Within r2SCAN+rVV10, a-As0.38Sb0.21Te0.27Se0.14 (remark: a learned potential made the glass) is found to have a density of 5.323 g/cm³, a Young's modulus of 20.2 GPa, a mean coordination of 2.68, a mean bond length of 2.657 Å and a formation energy of 0.0375 eV/atom.
amorphous Sb29Te71 was studied in r2SCAN+rVV10 (remark: a learned potential made the glass), where its density equals 5.869 g/cm³, its Young's modulus equals 21.0 GPa, its mean coordination equals 2.52 and its formation energy equals 0.0274 eV/atom.
amorphous Si57Al26Sr17 oxynitride with 8% N was studied in a learned potential, where its density equals 2.851 g/cm³, its number density equals 70.88 atoms/nm³ and its mean coordination of the cations equals 4.538.
a-Ge0.31Sb0.11Te0.151Se0.429 was studied in a learned potential, where its density equals 4.843 g/cm³, its number density equals 32.75 atoms/nm³ and its mean coordination equals 2.827.
Within r2SCAN+rVV10, amorphous Zr68Si16Ta10Y6 oxide (remark: a learned potential made the glass) is found to have a density of 5.340 g/cm³, a Young's modulus of 124 GPa, a mean coordination of the cations of 6.03, a mean bond length of 2.078 Å and a formation energy of -3.48 eV/atom.
a-Si0.58Ta0.28Y0.14O2.07 was studied in a learned potential, where its density equals 4.032 g/cm³, its number density equals 66.27 atoms/nm³ and its mean coordination of the cations equals 4.695.
Ni0.41Co0.25B0.34 metallic glass was studied in r²SCAN (remark: a learned potential made the glass), where its density equals 7.909 g/cm³, its mean coordination equals 11.7, its mean bond length equals 2.317 Å and its formation energy equals -0.0892 eV/atom.
amorphous Ga19Si12Te69 was studied in r2SCAN+rVV10 (remark: a learned potential made the glass), where its density equals 5.043 g/cm³, its Young's modulus equals 21.3 GPa, its mean coordination equals 2.84, its mean bond length equals 2.633 Å and its formation energy equals -0.109 eV/atom.
Within r2SCAN+rVV10, a-Sn0.77Ge0.23O2 (remark: a learned potential made the glass) is found to have a density of 6.098 g/cm³, a Young's modulus of 112 GPa, a mean coordination of the cations of 5.63, a mean bond length of 2.019 Å and a formation energy of -1.71 eV/atom.
a-Ga0.3Si0.11Te0.59 was studied in r2SCAN+rVV10 (remark: a learned potential made the glass), where its density equals 4.992 g/cm³, its Young's modulus equals 28.5 GPa, its mean coordination equals 3.10, its mean bond length equals 2.623 Å and its formation energy equals -0.197 eV/atom.
amorphous Hf65Zr26La9 oxynitride with 15% N was studied in r2SCAN+rVV10 (remark: a learned potential made the glass), where its density equals 8.219 g/cm³, its Young's modulus equals 142 GPa, its mean coordination of the cations equals 6.34, its mean bond length equals 2.169 Å and its formation energy equals -3.40 eV/atom.
amorphous Si57Sc29Al14 oxynitride with 21% N was studied in a learned potential, where its density equals 2.916 g/cm³, its number density equals 79.19 atoms/nm³ and its mean coordination of the cations equals 4.515.
amorphous Fe63Co21Zr9B7 was studied in r²SCAN (remark: a learned potential made the glass), where its density equals 7.644 g/cm³, its mean coordination equals 12.4, its mean bond length equals 2.596 Å and its formation energy equals 0.0304 eV/atom.
Within r2SCAN+rVV10, amorphous Si91Ca9 oxynitride with 39% N (remark: a learned potential made the glass) is found to have a density of 2.690 g/cm³, a Young's modulus of 135 GPa, a mean coordination of the cations of 4.19, a mean bond length of 1.782 Å and a formation energy of -2.18 eV/atom.
a-Ge0.22Si0.44S0.34 was studied in r2SCAN+rVV10 (remark: a learned potential made the glass), where its density equals 2.896 g/cm³, its Young's modulus equals 63.5 GPa, its mean coordination equals 3.32, its mean bond length equals 2.318 Å and its formation energy equals -0.152 eV/atom.
Within r2SCAN+rVV10, a-In0.38Ga0.35Sn0.27O1.64 (remark: a learned potential made the glass) is found to have a density of 6.320 g/cm³, a Young's modulus of 112 GPa, a mean coordination of the cations of 5.33, a mean bond length of 2.052 Å and a formation energy of -1.85 eV/atom.
amorphous aluminum hafnium oxynitride (Hf/(Al+Hf) = 0.47, N/(N+O) = 0.42) was studied in r2SCAN+rVV10 (remark: a learned potential made the glass), where its density equals 6.899 g/cm³, its Young's modulus equals 172 GPa, its mean coordination of the cations equals 5.06, its mean bond length equals 2.005 Å and its formation energy equals -2.59 eV/atom.
Within r²SCAN, Fe0.6Nb0.14B0.26 metallic glass (remark: a learned potential made the glass) is found to have a density of 7.444 g/cm³, a mean coordination of 11.9, a mean bond length of 2.503 Å and a formation energy of -0.0328 eV/atom.
Within r2SCAN+rVV10, a-Ta0.52Zr0.48O2.26 (remark: a learned potential made the glass) is found to have a density of 6.840 g/cm³, a Young's modulus of 111 GPa, a mean coordination of the cations of 6.14, a mean bond length of 2.051 Å and a formation energy of -3.31 eV/atom.
Within r2SCAN+rVV10, amorphous Al72La19Hf9 oxynitride with 7% N (remark: a learned potential made the glass) is found to have a density of 4.582 g/cm³, a Young's modulus of 127 GPa, a mean coordination of the cations of 5.06, a mean bond length of 2.031 Å and a formation energy of -3.23 eV/atom.
Within a learned potential, amorphous silicon aluminum lanthanum oxynitride (Al/(Si+Al+La) = 0.24, La/(Si+Al+La) = 0.06, N/(N+O) = 0.36) is found to have a density of 3.012 g/cm³, a number density of 79.69 atoms/nm³ and a mean coordination of the cations of 4.241.
amorphous Zr81Ti11La8 oxide was studied in r2SCAN+rVV10 (remark: a learned potential made the glass), where its density equals 5.453 g/cm³, its Young's modulus equals 131 GPa, its mean coordination of the cations equals 6.60, its mean bond length equals 2.157 Å and its formation energy equals -3.64 eV/atom.
57Bi$_2$O$_3$·25Nb$_2$O$_5$·13Ga$_2$O$_3$·5Al$_2$O$_3$ glass was studied in r2SCAN+rVV10 (remark: a learned potential made the glass), where its density equals 6.817 g/cm³, its Young's modulus equals 53.5 GPa, its mean coordination of the cations equals 5.13, its mean bond length equals 2.133 Å and its formation energy equals -1.98 eV/atom.
Within r2SCAN+rVV10, amorphous Ta86Hf14 oxide (remark: a learned potential made the glass) is found to have a density of 7.442 g/cm³, a Young's modulus of 91.9 GPa, a mean coordination of the cations of 5.71, a mean bond length of 1.976 Å and a formation energy of -3.10 eV/atom.
amorphous Fe60B22Al18 was studied in r²SCAN (remark: a learned potential made the glass), where its density equals 6.285 g/cm³, its mean coordination equals 12.0, its mean bond length equals 2.474 Å and its formation energy equals -0.0528 eV/atom.
Fe0.52Co0.18B0.22P0.08 metallic glass was studied in r²SCAN (remark: a learned potential made the glass), where its density equals 7.246 g/cm³, its mean coordination equals 11.9, its mean bond length equals 2.432 Å and its formation energy equals -0.0650 eV/atom.
Within r2SCAN+rVV10, a-Al0.71Hf0.29O1.645 (remark: a learned potential made the glass) is found to have a density of 5.414 g/cm³, a Young's modulus of 147 GPa, a mean coordination of the cations of 5.08, a mean bond length of 1.914 Å and a formation energy of -3.36 eV/atom.
amorphous silicon strontium oxynitride (Sr/(Si+Sr) = 0.11, N/(N+O) = 0.12) was studied in a learned potential, where its density equals 2.594 g/cm³, its number density equals 69.28 atoms/nm³ and its mean coordination of the cations equals 4.299.
Within r2SCAN+rVV10, a-Si0.63Al0.37O1.815 (remark: a learned potential made the glass) is found to have a density of 2.356 g/cm³, a Young's modulus of 79.9 GPa, a mean coordination of the cations of 4.08, a mean bond length of 1.681 Å and a formation energy of -3.00 eV/atom.
amorphous Al41Hf36Zr23 oxide was studied in r2SCAN+rVV10 (remark: a learned potential made the glass), where its density equals 6.270 g/cm³, its Young's modulus equals 142 GPa, its mean coordination of the cations equals 5.60, its mean bond length equals 2.008 Å and its formation energy equals -3.51 eV/atom.
amorphous Hf81Al19 oxynitride with 27% N was studied in r2SCAN+rVV10 (remark: a learned potential made the glass), where its density equals 8.914 g/cm³, its Young's modulus equals 171 GPa, its mean coordination of the cations equals 5.83, its mean bond length equals 2.084 Å and its formation energy equals -3.05 eV/atom.
a-In0.5Ga0.26Zn0.15Si0.09O1.47 was studied in r2SCAN+rVV10 (remark: a learned potential made the glass), where its density equals 5.914 g/cm³, its Young's modulus equals 107 GPa, its mean coordination of the cations equals 4.98, its mean bond length equals 2.036 Å and its formation energy equals -1.94 eV/atom.